crystalline Mo3ScN4 on amorphous HfO2 with 2 O/nm² between them by r²SCAN (remark: a learned potential made the glass; this method failed its lab check) → effective workfunction Φ_eff 4.432 eV
α-FeSi2 contact on InAlAs2(110) by r2SCAN with HSE06 band edges (remark: this method failed a lab check: a barrier's change between two contacts on one III–V crystal; this method failed a lab check: a barrier's change between two nitrides or other such compounds on Si or Ge) → Schottky barrier to the conduction band 0.53 eV, Schottky barrier to the valence band 0.83 eV